bare TiN(100), MoO2Br2 adsorbed on a full inhibitor layer of acetic acid (bound by AcOH → C2H3O2* + ½ H2; 5.6 per nm²), 1.78 nm² cell
functional: transition-state theory on r²SCAN+rVV10
remark: not checked against measurements; the adsorbed precursor is ionized, so this holds only at about one per cell; with estimated vibrations
Ea(molecular desorption, 400 °C) in the Arrhenius rate law: 0.73 eV
base-10 logarithm of the Arrhenius A factor for non-dissociative desorption in s⁻¹ at 400 °C: 17.0
log10 of the rate constant for non-dissociative desorption in s⁻¹ at 250 °C: 9.9
log10 of the rate constant for non-dissociative desorption in s⁻¹ at 400 °C: 11.5
log10 of the rate constant for non-dissociative desorption in s⁻¹ at 550 °C: 12.5

c-elemental silicon, defect pair of a substitutional S atom and Cl in an interstitial position, spin magnetic moments of 0 and 1 μB in charge states +1 and 0, respectively
functional: HISS
remark: it has rearranged away from the named sites; one vibration describes it poorly; from an extrapolated curve; such values missed their lab check
HR factor, q = 0, starting at the q = +1 geometry: 26